r²SCAN predicts that ScTa3C4 (space group Pm-3m) has an ω_p,mid/ω_p,max (principal values) of 1, a solar absorptivity of a planar surface of 44 %, a visible light transmittance of a film 10 nm thick of 48 %, a Q_LSP (−ε′/ε″) at 633 nm of 0.00, a reflectivity at 633 nm of 32 % and a polarised reflectance contrast ΔR at 633 nm of 0 points.

r²SCAN predicts that the LaSiI(0001) surface (space group P-3m1) has a surface formation energy of 0.0 J m⁻².

phonons alone in r²SCAN, at 300 K gives MgCoB4 (space group Cmmm) (spin-orbit: if heavy) a resistivity due to phonon scattering at 300 K, calculated with the r2SCAN functional and any correction for spin-orbit interaction of 20.90 μΩ cm and an electron MFP at 300 K (r²SCAN, incl. SOC correction if any) of 18.6 nm.

Boltzmann equation in the hybrid HSE06 predicts that ZnMnSe2 (space group I-42d) (temperature: 300) (remark: without scattering by spins) has an average lattice thermal conductivity at 300 K (HSE06) of 11.6 W/m-K, a lowest principal lattice thermal conductivity (LTC) at 300 K from an HSE06 phonon BTE calculation of 11.57 W/m-K and a κ_L,max/κ_L,min at 300 K (HSE06, BTE) of 1.01.

r²SCAN+rVV10 predicts that TlNbO2Cl2 (space group Amm2) has an E_form of -2.1 eV/atom.

r²SCAN gives BaMgPt2O6 (space group C222_1) an E_form of -1.7 eV/atom.

r²SCAN gives BSb3N (space group P321) a density of 5.60 g/cm³, a decomposition energy (negative if stable) of 36 meV/atom, a cohesive energy of the solid of 4.24 eV/atom and a total density of states (TDOS) at E_F of 0.28 per eV per atom.

r²SCAN+D4 predicts that Nb3TeI7 (space group P6_3mc) has a volume per atom of 33 Å³/atom.

r²SCAN predicts that the MnCo3(102) surface (space group P4/mmm) has a surface formation energy of 2.4 J m⁻².

r²SCAN predicts that Li4Cu2TaVS8 (space group P-4m2) (temperature: 300) has a maximum directional lattice thermal conductivity at 300 K from the Boltzmann transport equation with r2SCAN of 7.87 W/m-K, an isotropic average of the lattice thermal conductivity tensor at 300 K without isotopic disorder (phonon Boltzmann equation, r2SCAN meta-GGA) of 4.27 W/m-K, a 4-phonon to total scattering rate ratio for heat-carrying modes (phonon BTE, r2SCAN, 300 K) of 20.2 %, a phonon mean free path at 50% cumulative lattice thermal conductivity at 300 K (BTE, r2SCAN) of 45.4 nm, a κ_lat along the a axis at 300 K from the phonon Boltzmann equation in r2SCAN of 2.42 W/m-K and a lattice thermal cond. κ_latt ∥ b (T = 300 K, r2SCAN, Boltzmann eq.) of 2.42 W/m-K.

derived from AMSET without the carriers' screening of phonons (r²SCAN's bands fitted to HSE06's, with spin-orbit coupling), and from the phonons' Boltzmann equation (r²SCAN+U) gives Ba2ZnMoO6 (space group Fm-3m) (temperature: 300) a peak n-type ZT at 900 K with the lattice thermal conductivity scaled from 300 K of 0.21.

r²SCAN gives NaCa2Ga2N2F (space group I4/mmm) a net spin moment of 0.0 Bohr magnetons per atom.